Computed values

Crystal	Space group	Case	Method	Result
V2TiHfO8	No. 44	biaxial ε∥ = +1.6%, (001) plane	DFT-LDA	net magnetic moment μ 0.2 μ_B/atom
SnTeClI	Cm	-	PBE+D3	average DOS within approximately ±0.4 eV of the Fermi level 0.217 states/eV per atom
disodium sulfate-V	-	+3% equibiaxial strain in (001), other strain components zero	r2SCAN meta-GGA	nearest-neighbor distance averaged over all atoms 1.725 Å; shortest bond length from Na to its first coordination sphere 2.327 Å; distance from sodium to the furthest atom in its first coordination sphere 2.535 Å
Al3Ga4P7	No. 160	R3m ordering, 43% unlike pairs	PET-OMAD-S (machine-learned potential)	energy relative to the R3m ordering with 29% unlike pairs 0.701 meV/atom
VInSrO4	No. 107	7.5 GPa	PET-OMat-S (machine-learned potential)	volume 13 Å3/atom
Pb2SrBaO6	No. 44	under +3% shear between [100] and [010]	PET-MAD-S 1.6 (machine-learned potential)	strain energy 1.736 meV/atom; shear stress τ 1.217 GPa
MgKSb	No. 186	-	PET-OMat-S (machine-learned potential)	formation enthalpy -0.4 eV per atom
ScAlSi2O7	C2	-	MACE-MPA-0 (machine-learned potential)	Hill shear modulus 73.67 GPa; isotropic Young's modulus in the Voigt–Reuss–Hill (VRH) scheme 192.7 GPa; ν_VRH 0.307; polycrystalline longitudinal sound velocity 8.870 km/s; polycrystalline transverse sound velocity 4.676 km/s; θD from elastic constants 705.1 K
diindium trisulfide	No. 167	-	revPBE+D3(BJ)	min. optical phonon freq. at Γ (imag. as negative) 56.38 cm-1
TlInGeCl3I3	R3m	-2% biaxial strain in the (0001) plane	rev-vdW-DF2	a-axis lattice constant 7.443 Å; c 17.66 Å; density 5.168 g/cm³; nearest-neighbor distance averaged over all atoms 2.720 Å; shortest bond length from Ge to its first coordination sphere 2.334 Å; distance from germanium to the furthest atom in its first coordination sphere 2.334 Å
AlIn2As2Sb	No. 156	-	r2SCAN meta-GGA	formation enthalpy -0.3 eV per atom
Bi2In3Ag3	No. 25	4 GPa	DFT (PBEsol)	average DOS within approximately ±0.2 eV of the Fermi level 0.413 states/eV per atom